Calculated properties

## amorphous In-Ga-O with In:Ga = 1:1, O atom (bonded to 2 In and 1 Ga; 3.32 Å from the defect) at an O vacancy with one H 3.7 Å away (charge -1; as H on metal; the missing O was bonded to 1 In and 2 Ga; the metals nearest to the vacant site are In at 1.5 Å, In at 2.0 Å, In at 2.4 Å, In at 3.3 Å and Ga at 3.3 Å)
r²SCAN results
remark: such values missed their lab check; a learned potential made the glass; it may ionize in a larger cell; metals trap two of the electrons, and in HSE06 such forms are almost never as stable as charge +1
nuclear quadrupole coupling constant C_Q of ¹⁷O: 5.66 MHz
quadrupole asymmetry parameter η: 0.14

## 4H-SiC (P63mc), pair made of a P-on-Si substitution and a B-on-C substitution (PSi–BC), 4H polytype, charge +1, spin 1/2, on the quasi-cubic site of C and the quasi-cubic site of Si, about C1 symmetry, nucleus: Si with 3 C at 1.88 to 1.90 Å and 1 B at 1.95 Å, 1.95 Å from the atom with the most spin
PBEsol on HSE06 geometries results
remark: the isotropic part lacks core polarization
isotropic hyperfine constant a(²⁹Si): 11.4 MHz
²⁹Si anisotropic hyperfine parameter b (with A∥ = a + 2b): 0.34 MHz

## amorphous SiO2, one NH3 molecule, at one cell's bottleneck, in a ring of 11 Si and 11 O atoms, centred 2.2 Å from the nearest atom of the undisturbed glass, closest contact H to O 2.10 Å
rev-vdW-DF2 on r2SCAN+rVV10 geometries results
remark: not checked against measurements; a learned potential made the glass; a lower path may be missing
activation energy of permeability (peak of the lowest-barrier path across the glass, gas-phase reference): 0.62 eV
diffusion energy barrier ΔE_diff (top of the easiest pathway through the glass, with the lowest-energy site as zero): 1.36 eV

## the reaction SiH2I2* → SiH2I* + I* on Si-terminated IrSi(011) (axes b < a < c) precovered with 8.3 I per nm², 1.57 nm² cell
RPBE//rev-vdW-DF2 results
remark: not checked against measurements; the layer rearranges into a higher form than its reference, and a lower one may exist; an adsorbed state may be short-lived
energy change of the surface reaction, each species adsorbed on its own: 2.56 eV

## one He atom interacting with a free-standing 1H-WSe2 monolayer containing one V_Se on its top face, at the transition state for permeation
HSE06-D3(BJ) on r2SCAN+rVV10 geometries results
calculated Γ-point energy gap E_g in a supercell with 80 sheet atoms: 1.15 eV

## Mn cluster with 4 atoms on Ti(0001), unreacted adsorbed state
GGA-PBEsol results
remark: the same calculation in r2SCAN+rVV10 missed its lab check; includes a change of the slab's own moment; rests on an intact structure that is metastable against reacting with the surface; the program warned about an electronic state; the slab's magnetism may be an artefact; its magnetic state differs between methods
heaped or upright minus flat-lying energy difference: 1.33 eV

## amorphous InGaZnO4 of low density (4.75 g/cm³), O atom (neighbours Ga at 1.87 Å (which has 4 O), In at 2.07 Å (5 O), In at 2.24 Å (6 O); 1.81 Å from the defect) at an O vacancy (charge +2; the missing O was bonded to 2 In and 1 Ga; nearest metals Ga at 2.1 Å, In at 2.3 Å, In at 3.2 Å, In at 3.2 Å and Zn at 4.0 Å)
r2SCAN ΔSCF results
remark: not checked against measurements; a learned potential made the glass; includes a lasting rearrangement of the glass; without the cell's charged background, about 0.2 eV higher per unit of positive charge
ΔE_B(O 1s) with respect to the pristine-film O average: 0.37 eV

## zinc blende GaAs, Au-on-Ga substitution (AuGa), charge 0, spin 1, about C3v symmetry, nucleus: As with 3 Ga at 2.43 to 2.46 Å and 1 Au at 2.53 Å, 2.53 Å from the atom with the most spin, mean of 3 alike
HSE results
remark: the ground state is unsure; sensitive to the k-mesh; the isotropic part lacks core polarization; in a test radical the isotropic part was over 25% off the all-electron value
⁷⁵As hyperfine principal component A_1 (ordered by increasing magnitude): 14.9 MHz
⁷⁵As principal hyperfine coupling constant of intermediate magnitude: 25.0 MHz
principal HFCC A(⁷⁵As), greatest in magnitude: 152 MHz

## bare Rh(111) following chlorine adsorption, 16.1 × 10¹⁴ cm⁻² Cl added, reaction HCl(g) → Cl(surface) + 1/2 H2(g), A = 0.75 nm² per surface cell
RPBE//r2SCAN+rVV10 results
remark: r2SCAN+rVV10 missed its lab check; a rebuilt layer, which a real surface needn't reach; r2SCAN+rVV10's magnetism here may be an artefact
cumulative average reaction energy up to this coverage, starting from zero: 0.16 eV

## the reaction CHOH* → CH* + OH* on Si-terminated HfSi(210) (axes b < c < a)
harmonic transition-state theory on rev-vdW-DF2 results
remark: this method missed its lab check on barriers
log₁₀ of the forward rate constant k_f (s⁻¹) at 200 °C: 11.3
log₁₀ of the forward rate constant k_f (s⁻¹) at 300 °C: 11.7
log₁₀ of the forward rate constant k_f (s⁻¹) at 400 °C: 11.9
lg(k_rev/s⁻¹) at 300 °C, site-normalised, unit coverages: -2.1

## rutile GeO2 (P42/mnm), Ga on Ge's site next to Si on Ge's site, charge 0, spin 1/2, about Cs symmetry, nucleus: Ge with 6 O at 1.83 to 2.05 Å, 2.05 Å from the atom with the most spin
HSE results
remark: the isotropic part lacks core polarization
principal HFCC A(⁷³Ge), smallest in magnitude: 4.10 MHz
⁷³Ge A-tensor principal component (second largest in magnitude): 4.22 MHz
principal ⁷³Ge HFCC of greatest magnitude: 4.65 MHz

## the reaction H2* → 2 H* on Al-terminated γ-TiAl(110) precovered with 11.0 Cl per nm², 1.37 nm² cell
RPBE//rev-vdW-DF2 results
remark: the surface itself rearranges; the layer rearranges into a lower form than its reference; the layer has a lower arrangement that the search missed; the barrier may be too high, as the path starts above the reactants' lowest state; counts from the reactant's rearranged layer; the top may be too high, as its layer is in a higher form than the reactant's; may include a further rebuilding of the surface; the layer is metastable; the saddle is mainly another motion than the bond's breaking
activation energy from the adsorbed reactant: 1.90 eV

## bixbyite Y2O3, pair made of the Y vacancy and a Hf-on-Y substitution (VY–HfY), charge state -2, on the Y site with 6 O neighbors at 2.28 Å and the Y site with 6 O neighbors at 2.25–2.33 Å
r²SCAN results
remark: such values missed their lab check
initial-state O 1s core-level shift ΔE_B with respect to the perfect crystal for the atom at 1.5 Å from the defect centre: -0.78 eV
initial-state O 1s core-level shift ΔE_B with respect to the perfect crystal for the atom at 1.6 Å from the defect centre: -0.66 eV
initial-state O 1s core-level binding-energy shift relative to the perfect crystal (single atom 2.9 Å from the defect center, lower value of the 2 inequivalent sites at that distance): -0.34 eV
O 1s BE shift vs. defect-free bulk in the initial-state approximation (single atom 2.9 Å from the defect centre, higher-valued of 2 environments at this distance): -0.22 eV
initial-state O 1s core-level shift ΔE_B with respect to the perfect crystal for the atom at 3.0 Å from the defect centre: -1.21 eV
initial-state O 1s core-level shift ΔE_B with respect to the perfect crystal for the atom at 3.2 Å from the defect centre: -0.29 eV

## ZrC (Fm-3m), vacancy-mediated migration of Hf, substituting for Zr, as a complex with a vacant Zr site
optB86b-vdW on r2SCAN geometries results
remark: not checked against measurements; a lower resting form isn't counted; a lower path may be missing; activation energies built on it missed their lab check
migration barrier in all three dimensions: 4.88 eV
E_saddle,max (solute hops) − E_min (solute–vacancy pair): 4.85 eV

## HfZrO4 (Pc), La on Zr's site next to interstitial H, polar orthorhombic phase, Hf and Zr in alternate (001) planes, charge -1, spin 1/2, about C1 symmetry, nucleus: H with 1 O at 0.97 Å, 1 Hf at 2.36 Å, 1 Zr at 2.43 Å and 1 La at 2.94 Å, part of the defect, 2.43 Å from the atom with the most spin
PBEsol on HSE06 geometries results
remark: this charge is never the stable one
isotropic hyperfine constant a of the ¹H nucleus: 4.00 MHz
axial component b of the ¹H hyperfine tensor (with A∥ = a + 2b): 1.81 MHz
site spin magnetisation (Voronoi-cell integration): 0.005 electrons

## Pca2_1 HfO2 (010) slab in vacuum (6 cation layers), polar axis c, 2×1 cell, bare, doped with 2 La for Hf and 1 O vacancy per 53 Å² cell, dopants in the outermost cation layer at the face with the higher vacuum level before doping
one-shot HSE06 on r2SCAN+rVV10 orbitals and geometries results
remark: the same calculation in r2SCAN+rVV10 missed its lab check; includes a lasting rearrangement of the host; includes the doped film's leaving its phase with the dopants in the middle
segregation energy E_seg relative to the centre of the film (negative if favourable): -0.262 eV per La

## amorphous Ga-Zn-O with Ga:Zn = 1:1, O atom (bonded to 1 Ga and 2 Zn; 3.24 Å from the defect) at an O vacancy holding two H (charge +2; as one H on metal and a hydroxyl; the missing O was bonded to 2 Ga and 1 Zn; nearest metals Zn at 1.7 Å, Ga at 1.8 Å, Ga at 3.0 Å, Ga at 3.1 Å and Ga at 3.6 Å)
HSE06 on r2SCAN geometries results
remark: such values missed their lab check; a learned potential made the glass; includes a lasting rearrangement of the glass
nuclear quadrupole coupling constant C_Q of ¹⁷O: -3.65 MHz

## anatase (TiO2), Mn-on-Ti substitution (MnTi), charge -2, spin 5/2, about D2d symmetry, nucleus: Mn with 6 O at 2.05 to 2.19 Å, part of the defect and with the most spin
PBEsol on HSE06 geometries results
site spin magnetisation (Voronoi-cell integration): 4.252 electrons

## the reaction Si2Cl6* → SiCl2SiCl3* + Cl* on Si-terminated tetragonal MoSi2(112) precovered with 3.2 N(CH3)2 per nm², 1.24 nm² cell
RPBE//rev-vdW-DF2 results
remark: the barrier may be too low, as DFT didn't follow the whole path
apparent activation energy relative to the gas-phase reactant: 1.34 eV

## amorphous In-Zn-O with In:Zn = 1:3, O atom (bonded to 1 In and 3 Zn; 3.17 Å from the defect) at an O vacancy holding one H (charge -1; as H on metal; the missing O was bonded to 2 In and 2 Zn; nearest metals Zn at 2.1 Å, In at 2.2 Å, In at 2.3 Å, Zn at 2.8 Å and Zn at 3.0 Å)
r²SCAN results
remark: such values missed their lab check; a learned potential made the glass; it may ionize in a larger cell; metals trap two of the electrons, and in HSE06 such forms are almost never as stable as charge +1; the sign means little, as η is near 1
nuclear quadrupole coupling constant C_Q of ¹⁷O: 2.26 MHz
quadrupole asymmetry parameter η: 0.93

## amorphous phase of In-Ga-Zn-O with 1:3:2 cation stoichiometry, O atom (bonded to 2 Ga and 1 Zn; 3.55 Å from the defect) at interstitial H (charge +1; as a hydroxyl; nearest metals Ga at 2.4 Å, Zn at 2.6 Å, Ga at 2.7 Å, Ga at 2.9 Å and Zn at 3.0 Å)
r²SCAN results
remark: such values missed their lab check; a learned potential made the glass
nuclear quadrupole coupling constant C_Q of ¹⁷O: 5.65 MHz
quadrupole asymmetry parameter η: 0.33

## MgO (Fm-3m), Ga on Mg's site next to Sc on Mg's site, charge +1, spin 1/2, about C2v symmetry, nucleus: O with 5 Mg at 2.07 to 2.13 Å and 1 Ga at 2.17 Å, 2.17 Å from the atom with the most spin, mean of 2 alike
r2SCAN on HSE06 geometries results
remark: this charge is never the stable one
nuclear quadrupole coupling constant of ¹⁷O: -1.27 MHz
site spin magnetisation (Voronoi-cell integration): 0.081 electrons

## (111)-oriented germanium in which every top surface atom carries one H atom, etch step (*Ge)3GeH + N2O(g) → (*Ge)2GeH-O-*Ge + N2(g) (N2O inserting O into the Ge-Ge back bond), 1.25 nm² slab model
r2SCAN+rVV10 results
remark: its k-points omit Γ, so the gap may be too wide
E_HOMO − E_vac of the slab before reaction: -4.69 eV
lowest unoccupied level of the slab relative to the vacuum level before reaction: -3.21 eV
highest occupied energy level of the slab relative to vacuum after the reaction step and removal of any gaseous product: -4.89 eV

## HF-promoted hydrolysis of the Si-O linkage of Si(OH)3-OH in water, 3 additional explicit water molecules, 1 M etchant, associative mechanism
ωB97M-V/SMD//B3LYP-D4 results
remark: this method missed its lab check; the change with temperature is unreliable
Gibbs free energy barrier at 80 °C (largest rise from the reactants or any preceding minimum): 94.8 kJ mol⁻¹
log10 k (Eyring, per bond, k in s⁻¹, 80 °C, 1 M etchant): -1.2